pristine (1̄11) facet of m-ZrO₂, surface Zr atom (bonded to 6 O, and to Br of the adsorbate; 1.3 Å below the adsorbate-free surface's top heavy atom) beside reacted HBr (split into Br (on Zr) and H (on O)), surface coverage 0.75 nm⁻² by r2SCAN+rVV10 (remark: other products may be lower) → Zr-O bond length (min) 2.05 angstrom, longest Zr–O bond 2.24 angstrom, Zr–Br bond length to the adsorbate 2.76 angstrom